DFT results

With r2SCAN+rVV10, we obtain for polar orthorhombic (Pca21) ZrO2 with Sc on 6.25% of the cation sites and compensating vacancies on 1.56% of the O sites ((001) film at +2% biaxial strain, one quasi-random Zr30Sc2O63 cell, uniform polarization reversal with the polar and spacer layers swapping roles) (remark: this method missed its lab check; the path passes a structure below both polar states; real films switch at far lower fields) an intrinsic coercive field from the path's steepest slope (forward) of 27.8 MV/cm and an intrinsic coercive field from the path's steepest slope (backward) of 24.0 MV/cm. Calculations on HCl surface species on an MoSi2(112) slab (tetragonal, Si-terminated) with optB88-vdW//rev-vdW-DF2 (remark: the same calculation in rev-vdW-DF2 missed its lab check on binding energies) yield a harmonic free energy of adsorption at 10 Pa (200 °C) of 0.66 eV, a harmonic free energy of adsorption at 10 Pa (300 °C) of 0.85 eV and a harmonic free energy of adsorption at 10 Pa (400 °C) of 1.04 eV.